Computed values

Cu4HfMg (space group F-43m), Pd-for-Cu substitution, substituted fraction x = 1/16
functional: DFT-HSE06
remark: doubtful: it includes the strain energy of another functional's geometry
substitution energy: -1.02 eV

Ag2RaSiSe4 (space group I222)
functional: PET-MAD-S 1.6 (machine-learned potential)
remark: doubtful: it relaxed to a cell whose proportions differ from the given one's by over 8%
average volume per atom: 27.6 Å^3/atom

Pb2SrSe3 (space group Immm)
functional: HSE12s
calculated band gap: 1.78 eV

FeGeO3 clinopyroxene (space group C2/c), (001) surface, 10.0 Å film
functional: DFT-HSE06
highest spin magnetic moment among all atomic sites: 3.580 μB

ordered AlP0.4Sb0.6(100) surface (space group Imm2), thickness t = 8.3 Å
functional: sX-LDA
valence band maximum below the vacuum level: 5.64 eV

Al5NP4 (space group I-4)
functional: DFT-HSE06
cell parameter a: 8.257 Å
unit-cell edge length c: 5.237 Å
density ρ: 2.538 g cm⁻³
average distance from each atom to its closest neighbor: 2.142 Å
average distance from Al to the nearest atom: 2.023 Å

KIrSe2 (space group R-3m)
functional: DFT-r2SCAN
remark: doubtful
average electron effective mass: 0.34 m0

germanium (space group I4/mmm)
functional: r2SCAN-L
density of states within about 0.4 eV of the Fermi energy: 0.478 states/eV per atom

Sc2InN3 (space group Pmmn), (010) surface, 9.1 Å film
functional: HSE12
calculated lowest direct bandgap: 2.902 eV

ZnHg4Se2Te3(11-20) surface (space group R3m), thickness t = 4.4 Å
functional: DFT (LDA)
valence band maximum below the vacuum level: 5.41 eV

AgSrBa2 (space group R3m)
functional: DFT-PBEsol
remark: without LO-TO splitting
top zone-centre optical mode: 105 1/cm

tin carbide(11-20) surface (space group R-3m), thickness t = 5.3 Å
functional: r2SCAN+rVV10
work function φ: 3.99 eV